At the CCSD(T)//ωB97X-D3(BJ) level, the gas-phase dissociation Te(OH)(OEt) → Te(OH) + OEt (remark: not checked against measurements; a structure keeps a stray imaginary mode) shows a ΔE_diss(0 K) of 2.46 eV.
At the harmonic transition-state theory on RPBE//rev-vdW-DF2 level, the reaction Rh(cyclo[CCHCHCHCH])(CH2CHCHCH2)* → Rh(CH2CHCHCH2)* + cyclo[CCHCHCHCH]* on Rh(111) shows a log10 of the forward rate constant in s⁻¹ at 200 °C of 2.4, a log10 of the forward rate constant in s⁻¹ at 300 °C of 4.2, a log10 of the forward rate constant in s⁻¹ at 400 °C of 5.5 and a 300 °C reverse rate constant per site at unit coverages, log10(k/s⁻¹) of 10.8.
According to PBEsol on r²SCAN+rVV10 geometries, substitutional nitrogen at the O site in the 180° polarization domain wall lying on (100) in Pca2_1 HfO2 (tetragonal order retained and polar layers in registry across the DW, defect charge -1, site (0.25, 0.25, 0.25) of the nonpolar reference cell, O site coordination 4, 1 defect/51 Å² of DW) (remark: not checked against measurements; uncorrected for its images' field, which can attract the wall) has an absolute energy difference between the two domains of 0.006 eV.
At the rev-vdW-DF2 level, the bond scission of adsorbed CH3 that gives CH2* and H* on molybdenum (321) (remark: not checked against measurements) shows a ΔE of reaction with adsorbates at infinite separation of -0.08 eV.
At the HSE06-D3(BJ)//r²SCAN+rVV10 level, MoO2Br2 adsorbed on amorphous Ta2O5 with 4.7 OH per nm² (1.27 nm² cell) (remark: not checked against measurements; includes a surface proton's move; one patch of a glass that a learned potential made; the slab has a lower form) shows a molecular ΔE_ads (negative for binding) of -1.75 eV.
At the PBEsol (partly with r²SCAN force constants) + T-matrix and Boltzmann transport level, a La_B center in c-boron nitride (neutral charge state, defect density 1×10²⁰ cm⁻³) (remark: the same calculation in r2SCAN missed its lab check; from a small supercell, whose images affect the defect strongly) shows a LTC at 300 K with the defect modelled solely by its mass difference ΔM of 330 W m-1 K-1 and a lattice thermal conductivity κ_L at 300 K including only the force-constant perturbation of the defect of 339 W m-1 K-1.
According to HSE06 ΔSCF on r²SCAN+rVV10 geometries, a C atom (in C3H12HfN3; bonded to 3 H and N) of the adsorbed product of the step N-Hf(NH2)(NEtMe)2* + NH3 → N-Hf(NH2)2(NEtMe)* + HNEtMe (earlier: Hf(NEtMe)4 binds at N-H and loses NEtMe as HNEtMe, then NH3 replaces the grafted group's NEtMe with NH2, releasing HNEtMe) on β-Si3N4(0001) with 6.0 NH2 and 6.0 NH per nm² (coverage 0.67 per nm²) (remark: its lab check passed, but had no case like this; the product may have lower forms) has a C 1s binding energy (referenced to the vacuum level of the adsorbate-free surface, calibrated to one measured line) of 289.47 eV.
According to r2SCAN, a (110)-oriented surface of ZrC (zirconium(IV) carbide) in #225 (16.7 Å slab model cleaved across an interlayer gap of 1.67 Å, relaxed with (1×1) periodicity, each face ending in Zr and C atoms) has a work function Φ of 3.33 eV. In experiments on ZrC (Fm-3m), the work function is 3.8 eV.